First-principles data

[r2SCAN molecular dynamics] initially bare amorphous HfO2, then modified (O replaced by 2 Cl: 5.0 per nm²), recoil ejection of HfCl3 from the surface, kick along the outward normal to the group HfCl3 as a whole, which has 1 Hf-O and 2 Hf-Cl bonds to the surface and whose Hf lies 1.94 Å below the highest atom, 1.19 nm² cell at 0 K, one trajectory after a recoil of 2.429 eV, the departing fragment being the kicked atoms with any ligands that hung on them, less any that have broken away (remark: may be off, as the trajectory didn't conserve energy well; a learned potential made the glass): retarding force on the leaving fragment at 41.04 fs = 1.60 eV/Å, retarding force on the leaving fragment at 92.04 fs = 0.82 eV/Å, retarding force on the leaving fragment at 152.04 fs = 1.23 eV/Å, retarding force on the leaving fragment at 239.04 fs = -0.65 eV/Å, retarding force on the leaving fragment at 356.03 fs = -0.06 eV/Å, retarding force on the leaving fragment at 500.03 fs = -0.24 eV/Å